Calculations on an ordered monolayer of the thiol C12H26S (R-SH → RS* + H*, R = dodecyl, H* on a surface anion) on clean RuO2(110) (grafting density 3.4 molecules/nm², 2 per simulation cell) with rev-vdW-DF2 (remark: not checked against measurements; r2SCAN+rVV10's magnetism here may be an artefact) yield a work function of the surface without the monolayer of 5.68 eV. Calculations on an ordered monolayer of the phosphonic acid C10H6F17O3P (R-PO(OH)2 → RPO3H* + ½ H2, R = 1H,1H,2H,2H-perfluorodecyl) on bare θ-TaN(0001), ending in Ta (3.36 molecules per nm², 1 per cell) with BEEF-vdW on rev-vdW-DF2 geometries (remark: not checked against measurements) yield a work function of the surface without the monolayer of 5.25 eV.